Computed values

We ran PBEsol on Am2O2BrCl (P21/m, monoclinic) (superlattice, 2/2 stacking) and found that its mean distance from Cl to its 13 nearest neighbours is 3.214 Å and its mean distance from Br to its 13 nearest neighbours is 3.258 Å.